{"formula": "CuBi2KS4", "sg": "Cm, No. 8", "xc": "r²SCAN+rVV10", "formation energy from the elements [eV/atom]": -0.6}
{"formula": "Hg3Rb2S4", "sg": "Ibam, No. 72", "xc": "an independent-particle absorption spectrum (r²SCAN+rVV10, shifted to HSE06's gap)", "birefringence value (Δn) at λ = 589 nm": 0.158, "n at 589 nm": 2.42, "calculated energy of the absorption threshold above the fundamental gap [eV]": 0.25}
{"formula": "ZnPtGe", "sg": "P42/mmc, No. 131", "xc": "r2SCAN", "logarithmic average phonon frequency ω_log in r2SCAN [meV]": 6.9, "London magnetic penetration depth of the defect-free crystal from r2SCAN [nm]": 45, "clean-limit coherence length (r2SCAN) [nm]": 178, "Fermi-surface variation of the superconducting energy gap Δ calculated with r2SCAN [%]": 16, "r2SCAN product λ⟨ω²⟩ of EPC constant and mean square phonon frequency [meV²]": 117}
{"formula": "AgAsS", "sg": "Pnma, No. 62", "xc": "HSE06", "calculated band gap [eV]": 0.6}
{"formula": "ScRuP", "sg": "Pnma", "xc": "r²SCAN+rVV10", "net magnetic moment μ [μB/atom]": 0.0}
{"formula": "mercurous molybdate", "sg": "I222, No. 23", "xc": "r²SCAN+D4", "ρ_calc [g/cm³]": 7.36, "energy relative to competing phases [meV atom⁻¹]": 70}
{"formula": "ThBeN2", "sg": "Cmc21, No. 36", "xc": "r²SCAN+rVV10", "formation energy from the elements [eV/atom]": -1.6}
{"formula": "Ti3Zr4GeO16", "sg": "P1, No. 1", "xc": "r2SCAN", "shear modulus [GPa]": 76.3, "elastic modulus (E) [GPa]": 201}
{"formula": "ordered AgTe0.25S1.75", "sg": "R3, No. 146", "xc": "r2SCAN", "net magnetic moment μ [μB/atom]": 0.0}
{"formula": "ScPO4", "sg": "Cmcm", "xc": "r²SCAN, of the electrons alone, at long wavelengths", "RI": 1.794, "optical birefringence": 0.084}
{"formula": "In2LiPS2", "sg": "I-4m2, No. 119", "case": "start: r²SCAN", "xc": "derived from G0W0 from r²SCAN", "calculated absolute deviation of the G₀W₀ quasiparticle gap from 2.3 eV [eV]": 0.18}
{"formula": "RbSeH", "sg": "P4/nmm, No. 129", "xc": "r2SCAN", "electronic contribution to the dielectric constant from r2SCAN": 3.29}